First-principles data

r2SCAN+rVV10 predicts that phosgenite (Pb2(CO3)Cl2) has a pressure coefficient of the mean refractive index of 13.63 10⁻³ per GPa, a maximum stress-optic coefficient of 13.6 per TPa, a highest AO figure of merit for longitudinal acoustic waves of 13.3 10⁻¹⁵ s³/kg and a maximum Brillouin figure of merit n⁷p²/(ρv) of 230.9 10⁻⁹ m² s/kg.

r2SCAN gives NaMg2PdPt2 in P4/mmm an e-ph-limited resistivity at 300 K, minimised over current direction of 3.49 μΩ cm, a ratio of the largest to the smallest principal resistivity of 2.33, an electrical resistivity due to phonon scattering at 77 K, calculated with Ziman's formula and the r2SCAN functional of 0.89 μΩ cm, a phonon-limited temperature coefficient of resistivity α (r2SCAN, 300 K) of 0.349 % per K, a r2SCAN Drude scattering time τ at 300 K of 25.4 fs and a ħω_p (r²SCAN) of 6.69 eV.

HSE06 predicts that alpha-LiFeO2-type LiInO2 has an E_f of -1.8 eV/atom.

r2SCAN+rVV10 gives BeCN2 in Cc a volume of 9 Å³/atom.